Calculated properties

| formula | case | theory | remark | O 1s XPS binding energy shift (initial-state approximation) referenced to the mean of all O sites in the defect-free film [eV] | initial-state contribution to the O 1s binding energy shift, referenced to the same atom with no defect present [eV] |
|---|---|---|---|---|---|
| amorphous InGaZnO4 of low density (5.24 g/cm³) | O atom (bonded to 2 In, 1 Ga and 1 Zn; 3.87 Å from the defect) at interstitial H (charge +1; as a hydroxyl; nearest metals Zn at 2.4 Å, In at 2.5 Å, In at 2.7 Å, In at 2.7 Å and Zn at 3.6 Å) | DFT (r2SCAN) | not checked against measurements; a learned potential made the glass; without the cell's charged background, about 0.2 eV higher per unit of positive charge; with the core hole its sign may differ | 0.06 | 0.06 |